Computed values

Compound	Symmetry	Functional	Formation energy [eV per atom]
LiBC	P-6m2	r²SCAN	-0.5